half-Heusler FeNbSb, -1% biaxial strain parallel to (001) by DFT-PBEsol -> total energy per atom referenced to zero strain 4.458 meV/atom, mean in-plane stress (negative in compression) -3.975 GPa
PdPt6Ti [P4/mmm], +2% biaxial strain parallel to (001) by DFT-r2SCAN -> out-of-plane strain normal to (001) -2.427 %
Ti2Pt2S3Se5 [Pm], +1.5% uniaxial strain along [001] by rVV10 -> electronic DOS in a window of about ±0.4 eV centered on the Fermi energy 0.300 states/eV per atom, total energy per atom referenced to zero strain 0.375 meV/atom, uniaxial stress σ (positive in tension) 0.406 GPa
C3H12GaN [R3m] by HSE06+D3 (remark: doubtful: two programs disagree under rVV10) -> lowest optical-branch frequency at the BZ center (negative for an imaginary mode) -38.02 cm^-1
Li2TeI6 [P-31m] by MACE-MPA-0+D3(BJ) (machine-learned potential) -> cell volume per atom 34.7 Å³ per atom
Cu3Nb2 [Immm] by vdW-DF2 -> cell volume per atom 15.7 Å³ per atom
Pt3Ni2Au [P4/mmm] by EAM (force field) -> cell volume per atom 13.8 Å³ per atom
YSbV2O8 [P2] by AK13 (remark: doubtful) -> me* 5.22 m₀
Mg2HfTiN4 [P2/m] by LDA (VWN) (remark: doubtful) -> me* 0.39 m₀
GaSc3O [Pmmm] by DFT-HSE06 (remark: doubtful: it includes the strain energy of another functional's geometry) -> relative total energy (Pm-3m phase taken as zero) 66.93 meV/atom
Hg4Br3Cl3I2 [Fmm2] by evGW0@r2SCAN -> calculated band gap 2.66 eV
YCl [C2/m] by HSE12s -> calculated band gap 0.00 eV
NaCl-type CrC, +1.6% biaxial strain parallel to (110) by DFT-PBEsol -> calculated band gap 0.00 eV
In2S3 [R-3c], sheared by +3% between the [0001] and [1-100] axes by PET-OMAD-S (machine-learned potential) -> lowest optical-branch frequency at the BZ center (negative for an imaginary mode) 59.51 cm^-1
Al4InAs4Sb [I-4m2] by PET-MAD-S 1.6 (machine-learned potential) -> G_Hill 33.62 GPa, VRH Young's modulus 85.29 GPa, single-crystal elastic constant C11 112.0 GPa, single-crystal elastic constant C12 25.51 GPa, single-crystal elastic constant C13 46.47 GPa, single-crystal elastic constant C33 91.65 GPa
CuPtIr [P4/nmm] by optB88-vdW -> ΔEf -0.05 eV atom⁻¹
Cs2SeF2BrCl3 [Fmm2] by PET-MAD-S 1.6 (machine-learned potential) (remark: doubtful: the cell and its end members may not have kept one structure) -> formation energy referenced to the I4/mmm phases of Cs2SeF2Cl4 and Cs2SeF2Br4 1.234 meV/atom
Ga2CuAuTe2Se2 [C2] by DFT-r2SCAN -> cell volume per atom 25.8 Å³ per atom
RbBrF2 [R-3m] by DFT-r2SCAN -> calculated band gap 3.41 eV
PtTi3 [P6_3/mmc] by DFT-r2SCAN (remark: without LO-TO splitting) -> maximum zone-center phonon frequency (no LO-TO splitting) 319 cm^-1
Zn5Hg2STe6 [R3m] by PET-OMat-S (machine-learned potential) -> ΔEf -0.37 eV atom⁻¹
SnHgAg2STe3 [Cm] by DFT-r2SCAN -> cell volume per atom 31.4 Å³ per atom
Cd3GeN [Pm-3m] by DFT-r2SCAN -> ΔEf 0.50 eV atom⁻¹
GeSi2C2Sn [P3m1], sheared by +3.6% between the [1-100] and [11-20] axes by DFT-HSE06 -> electronic DOS in a window of about ±0.2 eV centered on the Fermi energy 0.095 states/eV per atom